| Compound | Symmetry | Functional | Bulk modulus [GPa] | measured |
|---|---|---|---|---|
| tetragonal Cu2MoTe4 | I-42m, tetragonal | DFT (r2SCAN) | 20 | - |
| tetragonal MnGa14SnAs16 | I-42m, tetragonal | DFT (r2SCAN) | 70 | - |
| rhombohedral MgSn4Se5 | R-3m, rhombohedral | r²SCAN+rVV10 | 58 | - |
| rhombohedral ScRhZrRuTe2 | R3m, rhombohedral | DFT (r2SCAN) | 135 | - |
| Ag2Mg7SnTe10 | P2 | r²SCAN+rVV10 | 39 | - |
| Li16Ni4CrO4(PO4)7 | P1 | r²SCAN+U | 53 | - |
| orthorhombic Sr2AlCrO5 | Ima2, orthorhombic | DFT (r2SCAN) | 137 | - |
| monoclinic Mg3CoV4P16O48 | P2, monoclinic | r²SCAN+U | 67 | - |
| monoclinic La12PtBi6Se5 | C2/m, monoclinic | r²SCAN+rVV10 | 60 | - |
| nickel | - | DFT (r2SCAN) | 219 | bulk modulus = 186 GPa (isothermal) |
| MnP-type IrSi | Pnma | DFT (r2SCAN) | 227 | - |
| trigonal Mg2GeSeBr2Cl2 | P3m1, trigonal | DFT (r2SCAN) | 15 | - |
| GaZr6N4 | Cmcm | DFT (r2SCAN) | 194 | - |
| cubic AgCr2O4 | Fd-3m, cubic | DFT (r2SCAN) | 178 | - |
| Zr2O2N | P-3m1 | DFT (r2SCAN) | 205 | - |
| Y4Zr3Ta4C8 | C2/m | DFT (r2SCAN) | 134 | - |